BaRu2Sb2 [I4/mmm]
functional: revTPSS
volume: 23.5 Å³ per atom

In2AlNAs2 [I-4m2]
functional: WC
remark: doubtful: it includes the strain energy of another functional's geometry
formation energy: -0.08 eV per atom

Zr2N2Se [P6_3/mmc], under an applied pressure of 8 GPa
functional: SevenNet-0 (machine-learned potential)
volume: 14.9 Å³ per atom

CdHgZn2Se4 [P-42m]
functional: CAM-B3LYP
calculated smallest direct gap: 3.662 eV

Cr2CSn [P63/mmc]
functional: MS1
density of states within about 0.2 eV of the Fermi level: 0.488 states/eV per atom
spin polarisation near the Fermi level: 7.33 %
largest spin moment on one atom: 1.407 μB

TiRuGe [P6_3/mmc]
functional: DFT (PBEsol)
remark: doubtful
density of states within about 0.2 eV of the Fermi level: 0.602 states/eV per atom

Cu2HgIn2Se3S2 [Cm]
functional: PBEsol+D3
formation energy: -0.44 eV per atom

Na2ScInCl6 [R3]
functional: PET-OMat-S (machine-learned potential)
bulk modulus: 18 GPa

HgZn4Te3S2 [P1]
functional: DFT (PBEsol)
mean distance from Te to its 4 nearest neighbours: 2.661 Å

MoCu3 [Pm-3m]
functional: DFT (PBEsol)
remark: not the ground state
formation energy: 0.50 eV per atom

NaGaO2 [R-3m]
functional: B3LYP
onset of strong absorption (10 per μm): 3.736 eV
reflectance at 589 nm: 10.02 %
refractive index at 589 nm: 1.927
extinction coefficient at 589 nm: 0.000
refractive index at 193 nm: 1.817
extinction coefficient at 193 nm: 0.504

Cs6AgAuO2 [P-6m2]
functional: DFT (PBEsol)
formation energy: -0.67 eV per atom

NiSe [Fm-3m]
functional: BLYP
formation energy: -0.09 eV per atom
measured: NiSe (phase not stated): formation enthalpy = -14.7 kcal/mol (precipitated)

MoSi2-type Au2Al [I4/mmm], -1% biaxial strain in the (001) plane
functional: HSE12
remark: without LO-TO splitting
highest zone-center phonon: 205 cm⁻¹

Mg2Mn2S3Te [Pm]
functional: HSEsol
volume: 21.3 Å³ per atom

MgInBr2Cl [P4/mmm]
functional: hybrid DFT (HSE06)
calculated band gap: 3.56 eV